Simulation summary

Within DFT (PBEsol), Mn substituting for Ni at the (101) twin boundary in MnP-type NiSi (0.99 solute atoms per nm²) (remark: not checked against measurements; a lower structure may exist; the solute's site lies off the boundary plane; the functionals disagree on the sign) is found to have a most-stable-site segregation energy, bulk NiSi same-site reference, negative when bound of 0.69 eV.
gaseous MgCp(NCO) (name: (cyclopentadienyl)(isocyanato)magnesium) was studied in G0W0@ωB97X-D3(BJ)//ωB97X-D3(BJ) (remark: not checked against measurements), where its ionization energy of occupied level 8, counted from the highest, degenerate levels grouped equals 16.7 eV, its ionization energy of occupied level 9, counted from the highest, degenerate levels grouped equals 18.0 eV, its ionization energy of occupied level 10, counted from the highest, degenerate levels grouped equals 18.5 eV, its ionization energy of occupied level 11, counted from the highest, degenerate levels grouped equals 23.0 eV, its ionization energy of occupied level 12, counted from the highest, degenerate levels grouped equals 27.5 eV and its ionization energy of occupied level 13, counted from the highest, degenerate levels grouped equals 27.5 eV.
Within B3LYP-D4/C-PCM, intermediate 2 of the aqueous SiF3-OSiH3 + H3PO4 reaction (Si-O bond breaking, cluster model of SiO2) (no further explicit waters, etchant at 1 mol/L, associative path; at this point: adduct) is found to have a Si–O distance to the leaving group of 1.897 Å.
F on O's site next to S on O's site in monoclinic HfO2 (P21/c) (charge -1, on the O site with 3 Hf at 2.04 to 2.14 Å) was studied in DFT (r2SCAN) (remark: such values missed their lab check), where its initial-state O 1s core-level binding-energy shift relative to the perfect crystal, averaged over 2 atoms 4.0 Å from the defect center equals -0.19 eV.
An O atom (bonded to 2 In, 1 Ga and 1 Zn; to 1 In, 1 Ga and 1 Zn without the defect; 2.71 Å from the defect) at an O vacancy (charge +2; the missing O was bonded to 1 In and 2 Ga; nearest metals Ga at 1.7 Å, In at 2.3 Å, Ga at 2.9 Å, Ga at 3.0 Å and In at 3.5 Å) in amorphous InGaZnO_x (In/Ga/Zn molar ratio 3/2/1) was studied in DFT (r2SCAN) (remark: not checked against measurements; a learned potential made the glass; without the cell's charged background, about 0.2 eV higher per unit of positive charge; with the core hole its sign may differ), where its O 1s binding energy shift without final-state effects, relative to the O average in the defect-free film equals 0.19 eV and its initial-state O 1s core-level shift (CLS) from the same atom's binding energy in the pristine structure equals 0.39 eV.
A Sb–Te defect pair (Sb_Si–Te_Si) in diamond cubic Si (#227) (net spin 0 μB at charge +1 and 1 μB at charge 0) was studied in HSE06 + one-dimensional multiphonon theory (remark: it has rearranged away from the named sites; depends on the cell's size; from an extrapolated curve; near or past the s-wave limit, so it only shows fast capture; such values missed their lab check badly, and real capture can be far faster), where its direct multiphonon electron capture cross-section at 300 K, charge state +1 equals 2.8e-13 cm², its direct multiphonon electron capture cross-section at 150 K, charge state +1 equals 4.3e-13 cm², its direct multiphonon electron capture cross-section at 450 K, charge state +1 equals 2.1e-13 cm², its electron trapping coefficient at 300 K via direct multiphonon emission, trap charge state +1 prior to capture equals 5.9e-06 cm³/s and its E_a of the electron capture cross section around 300 K, defect initially in charge state +1 equals -0.02 eV.
A C atom (bonded to 3 H and Si; one of 3 alike) of intact adsorbed SiHMe3 on bare Si0.5Ge0.5(100) slab with surface dimers buckled in a p(2 × 2) pattern (coverage 0.82 per nm²) was studied in r2SCAN on r2SCAN+rVV10 geometries (remark: one random arrangement of the alloy), where its ground-state Bader charge of C equals -0.84 e, its Bader charge of C with the core hole (hole charge included) equals -1.46 e, its gain in QTAIM electron population of the adsorbate due to the core hole (exaggerates the charge transfer) equals 0.16 and its range of initial-state C 1s core-level shifts among like atoms (max − min) equals 0.13 eV.
substitutional zinc (Zn_Hf) near the interface in an amorphous HfO2-on-InGa3Zn2O8 stack, both layers amorphous (0.9 Å into the amorphous HfO2 from interface 2, at a site bonded to 6 O) was studied in DFT (r2SCAN) (remark: one site in one model; involves a charge at which the stack's own anions bond to each other; the same calculation in HSE06 missed its lab check), where its effective correlation energy U_eff at charge state -1 equals -0.14 eV.
V_N + O near the Si3N4/Si(001) interface (0.3 Å into the amorphous Si3N4 from interface 1) was studied in hybrid DFT (HSE06) (remark: one site in one model; the carrier is trapped on other atoms nearby; the defect moves or rebonds away from this site; includes a wider rearrangement of the stack; not checked against measurements), where its E_bind of O (isolated-atom reference, positive = stable against loss of the atom), same charge 0 with and without the atom equals 8.86 eV.
palladium substituting for a single nickel atom 0.7 Å beneath the nickel-terminated (100) surface of delta-Ni2Si (axes b < a < c) was studied in rev-vdW-DF2, where its height of Pd relative to the top atomic plane of the clean surface equals -0.20 Å, its displacement Δr of Pd from its nominal lattice site equals 0.48 Å, its minimum Pd–Si interatomic distance equals 2.36 Å, its minimum Pd–Ni interatomic distance equals 2.65 Å, its Bader net atomic charge Q(Pd) equals -0.61 e and its max. host atom displacement equals 0.10 Å.
The band of the antisymmetric C-H stretch of CH3 bonded to C (6 modes per cell) at the reacting site after the step SiH3(NiPr2) → SiH3* + NiPr2* on pristine Ru(0001) slab (1.0 nm² cell) was studied in rev-vdW-DF2 (remark: such values missed their lab check in r2SCAN+rVV10; the product may have lower forms), where its mean harmonic wavenumber weighted by IR intensity equals 3031 cm-1.
A Ga atom (bonded to 5 O; to 4 O without the defect; 3.36 Å from the defect) at interstitial H (charge -1; as H on metal; nearest metals Ga at 1.7 Å, In at 1.8 Å, Zn at 3.0 Å, In at 3.0 Å and Zn at 3.1 Å) in amorphous InGaZnO_x (In/Ga/Zn molar ratio 2/1/2) was studied in DFT (r2SCAN) (remark: such values missed their lab check; a learned potential made the glass; usually not the lowest form at this charge; includes a lasting rearrangement of the glass), where its ⁷¹Ga NMR quadrupolar coupling parameter C_Q equals 13.0 MHz and its quadrupolar asymmetry parameter η_Q equals 0.57.
Within DFT (r2SCAN), non-polar orthorhombic (Pbcn) HfO2 with Be on 3.12% of the cation sites and compensating vacancies on 1.56% of the O sites (clamped to the polar phase's (001) plane at -2% biaxial strain, in its own lowest orientation, one quasi-random Hf31BeO63 cell) (remark: not checked against measurements) is found to have an energy difference from the polar Pca2_1 film, E − E_film(Pca2_1) of -11.1 meV per formula unit.
Within HISS, a V_O–N complex near the o-Hf0.5Zr0.5O2(100)/a-SiO2 interface (0.3 Å into the orthorhombic Hf0.5Zr0.5O2 from interface 1) (remark: one site in one model; the passivant doesn't stay bonded at the defect; includes a wider rearrangement of the stack; its depth differs with its charge; not checked against measurements) is found to have a binding energy (positive if bound) relative to a free N atom (Fermi level at the VBM of orthorhombic Hf0.5Zr0.5O2) of 9.02 eV.
Within PBEsol on HSE06 geometries, a Sn–vacancy defect pair (Sn_Ga–V_As) in zincblende GaAs (#216) (charge +1, spin 1/2, about Cs symmetry, nucleus: As with 4 Ga at 2.44 to 2.50 Å, 2.5 Å from the atom with the most spin) (remark: this charge is never the stable one) is found to have a ⁷⁵As NQCC of 21.4 MHz and a spin-up minus spin-down electron count in the atom's Voronoi cell of 0.048 electrons.
Within DFT (r2SCAN), ZrN (#225) (in shear on (111) along [1-10], other stresses relaxed) is found to have a shortest Zr–N bond length at peak stress among bonds present in the unstrained crystal of 2.17 Å and a maximum Zr–N bond length at peak stress (bonds as defined in the unstrained crystal) of 2.57 Å.
Within DFT (r2SCAN), an O atom (bonded to 2 Ga and 1 Zn; 3.38 Å from the defect) at interstitial H (charge -1; as H on metal; nearest metals Zn at 1.7 Å, Ga at 1.7 Å, Zn at 2.6 Å, Ga at 3.2 Å and In at 3.3 Å) in amorphous InGaZnO_x (In/Ga/Zn molar ratio 1/1/2) (remark: such values missed their lab check; a learned potential made the glass; usually not the lowest form at this charge; includes a lasting rearrangement of the glass) is found to have a C_Q(¹⁷O) of 3.83 MHz and a quadrupolar asymmetry parameter η_Q of 0.33.
The recoil ejection of SiH from the surface of 4H-SiC(0001) (H-covered, one H atop each uppermost Si) (kick 50° from the outward normal at a random open azimuth to the group SiH as a whole, which has 3 Si-C bonds to the surface and whose Si lies 1.49 Å below the highest atom, 0.98 nm² cell at 0 K) was studied in r2SCAN molecular dynamics (remark: not checked against measurements), where its estimated residual outward kinetic energy of SiH after escape, for a recoil energy of 14.91 eV equals 0.01 eV and its estimated residual outward kinetic energy of SiH2 after escape, for a recoil energy of 22.82 eV equals 4.38 eV.
Within HSE06 (relaxed in HSE06) + transition-state theory with r2SCAN prefactors, interstitial H in amorphous In-Ga oxide (In:Ga = 1:5) (remark: a learned potential made the glass; the activation energy is too high, to judge by measurements) is found to have a σ(E_a) of the defect diffusivity across samples, q = +1, T = 100–400 °C of 0.13 eV.
Si diffusion along the Σ7 (321)[-111] symmetric tilt grain boundary in fcc Rh was studied in RPBE (remark: the same calculation in r2SCAN missed its lab check), where its excess energy of Si on a substitutional site over the most favorable Si configuration there equals 0.00 eV, its relative stability of the Si_Rh–V_Rh pair (energy above the most stable Si state there) equals 0.73 eV and its E(Si interstitial or interstitialcy) − E(most stable Si state there) equals 0.24 eV.
Within TASK, S on N's site with added H near the interface of Si3N4 on the polar faces of GaN (3.9 Å into the GaN from interface 1, the Ga face, (0001), of GaN against Si3N4) (remark: one site in one model; a metastable level in HSE06; the same calculation in HSE06 missed its lab check) is found to have a defect transition level (+2/+1) above E_V of GaN of 2.89 eV and a defect transition level (+1/0) above E_V of GaN of 1.47 eV.
Within RPBE//rev-vdW-DF2, the reaction MoBr3* → MoBr2* + Br* on Si-terminated Mo3Si(110) precovered with 17.7 Si per nm² (1.35 nm² cell) (remark: the surface itself rearranges; the search may have missed a lower arrangement of the layer) is found to have a reverse activation barrier from the separately adsorbed products of 0.27 eV and a ΔE_a,app (covered − clean), with gas-phase reference states of -0.13 eV.
Within LAK on r2SCAN geometries, Ge-doped AlN (P63mc, 6.25% of Al sites substituted, 3.0×10²¹ cm⁻³) (periodic array of neutral dopants, at the undoped r2SCAN lattice, no spin-orbit coupling) (remark: not checked against measurements; its carriers are neither clearly free nor bound) is found to have a v_doped/v_undoped (conduction band velocity, supercell folding corrected, at the filling level for one electron per dopant) of 1.01, a spectral weight of the unfolded conduction band at the level corresponding to one electron per dopant of 79 %, a Ge contribution to the conduction band at the energy reached by filling it with one electron per dopant of 28 % and a CB weight on replaced host atom (undoped, at E_F for n = N_dopant) of 5.7 %.
the transition state of the gas-phase oxidative addition CoCp(CO) + HBr → CoHCpBr(CO) (triplet path) was studied in ωB97X-D3(BJ), where its r(Br–H) for the bond being broken equals 1.92 Å, its Br-H Mayer bond order (breaking bond) equals 0.24, its Co-Br distance (forming bond) equals 2.40 Å, its Co–Br Mayer bond order (forming bond) equals 0.79, its Co-H distance (forming bond) equals 1.50 Å and its Co–H Mayer bond order (forming bond) equals 0.60.
Within DFT (r2SCAN), a B–Mn defect pair (B_Ga–Mn_Ga) in wurtzite GaN (#186) (charge -1, C1 symmetry, local vibrational mode: the 4th highest of 7, mainly a stretch of N-B, in a phonon gap) (remark: its lab check passed, but had no case like this) is found to have a harmonic wavenumber shift Δν for ¹⁵N-for-¹⁴N substitution at one nitrogen atom 1.71 Å from the defect's boron of -6.2 cm-1.
An O atom (bonded to 4 In; 3.03 Å from the defect) at an O vacancy holding one H (charge -1; as H on metal; the missing O was bonded to 2 In and 2 Zn; nearest metals In at 1.6 Å, In at 2.0 Å, Zn at 2.1 Å, Zn at 3.2 Å and Zn at 3.5 Å) in amorphous InGaZnO_x (In/Ga/Zn molar ratio 5/1/3) was studied in LAK on r2SCAN geometries (remark: such values missed their lab check; a learned potential made the glass; metals trap two of the electrons, and in HSE06 such forms are almost never as stable as charge +1), where its C_Q(¹⁷O) equals -2.31 MHz.
Within HSE06 (partly with r2SCAN force constants) + T-matrix and Boltzmann transport, Si substituting for O in bixbyite In2O3 (#206) (charge +4, Si relaxed off the site, like an interstitial beside a vacancy, no free-carrier scattering, 1e20 defects/cm³) (remark: the same calculation in r2SCAN missed its lab check on dopants that give free carriers) is found to have a lattice thermal conductivity at 300 K with defect scattering from the mass difference only of 12.7 W/m-K.
Within r2SCAN+rVV10//rev-vdW-DF2, the reaction Al(EtCp)Cl* → AlCl* + (EtCp)* on Al/Ru-terminated RuAl(110) (remark: this method puts whole depositions too far uphill; an adsorbate's ring lies on the surface, and has nearly left its metal; the slab's lower magnetic state isn't used) is found to have a ΔE_rxn (species adsorbed separately) of -0.43 eV.
Within harmonic transition-state theory on r2SCAN+rVV10//rev-vdW-DF2, HfNI3* → HfI3* + N* on the Hf/N-terminated HfN(100) surface (remark: the same calculation in rev-vdW-DF2 missed its lab check on barriers; further bonds break past the saddle) is found to have a log10 k_fwd (s⁻¹) at 200 °C of -22.2, a log10 k_fwd (s⁻¹) at 300 °C of -16.2, a log10 k_fwd (s⁻¹) at 400 °C of -11.9 and a log₁₀(k_−1/s⁻¹), reverse step, per site with θ = 1 for each reacting adsorbate, T = 300 °C of 7.8.
Within DFT (r2SCAN), polar orthorhombic (Pca21) HfO2 with La on 12.5% of the cation sites and Mo on 6.25% of the cation sites (stress-free, one quasi-random Hf26La4Mo2O64 cell, single domain, axis 1 the long one and 3 along the polarization as counted from fluorite) (remark: not checked against measurements) is found to have an e33 of -1.76 C/m2, an e31 of -2.84 C/m2, an e32 of -1.45 C/m2, an e15 of -0.36 C/m2 and an e24 of 0.53 C/m2.
CH3CHOH(ads) on Ir(111) precovered with cyclopentadienyl (Cp) groups at 1.9 per nm² (1.61 nm² cell) was studied in r2SCAN+rVV10//rev-vdW-DF2 (remark: the same calculation in rev-vdW-DF2 missed its lab check on clean surfaces; the layer has a lower arrangement that the search missed), where its formation energy relative to CH4(g), H2O(g) and H2(g) equals 1.30 eV.
Within B3LYP-D4/C-PCM, the first transition state in the aqueous oxidation of the Si-Si bond of SiH(OSiH3)(SiH3)-SiH3 (a cluster model of silicon's native oxide) by H2O2 with NH3 (3 further explicit waters, etchant at 1 mol/L, its parts already together, multistep oxidation; at this point: Si-O forms and H transfer) is found to have a Si-Si bond distance (bond to the leaving group) of 2.349 Å, a magnitude of the imaginary wavenumber of 764 cm-1, a Si-O distance (forming bond) of 2.482 Å and an angle between the forming bond and the leaving-group bond of 80 °.